HSE06 at r²SCAN's lattice run on ZB gallium arsenide, complex formed by substitutional N on the As site and substitutional O on the As site, defect charge +1, Cs point symmetry finished: bond length N-Ga (the shortest at the defect, 64-site cell, one k-point) = 1.965 Å, mean distance from O to 3 Ga neighbours (for the defect's O, 64-site cell, one k-point) = 2.011 Å
rev-vdW-DF2 run on TiN(111) with a full next-N-site layer of O, one in three of them bearing H, band of the symmetric Ti-O stretch of OH bonded to three Ti (mixed with the symmetric Ti-O stretch of O bonded to three Ti; the lower in wavenumber of 2 such; one mode per cell), A_cell = 0.9 nm² (remark: an idealized termination) finished: mean length of the stretching bonds = 2.133 Å
RPBE run on grain boundary diffusion of B along the Σ3(112)[11̄0] symmetric tilt boundary of fcc Rh (remark: the same calculation in r2SCAN missed its lab check) finished: energy of the substitutional B above the most stable state of B there = 1.20 eV, energy of the interstitial B above the most stable state of B there = 0.00 eV
ωB97M-V/SMD//B3LYP-D4 run on aqueous-phase scission of the germanium–silicon bond in GeH₃-SiH₃ (a molecular model for SiGe) by the NH₂O⁻ ion, extra explicit H2O: 3, etchant: 1 mol/L, pathway: direct, no adduct (remark: this method missed its lab check) finished: electronic energy of the reactant complex relative to the separated reactants = -23.2 kJ/mol, electronic energy of the intermediate relative to the separated reactants (with the bond broken and a new group on the center) = 49.8 kJ/mol, electronic energy of the second transition state relative to the separated reactants (H transfer) = 87.6 kJ/mol, electronic energy of the product complex relative to the separated reactants = -31.9 kJ/mol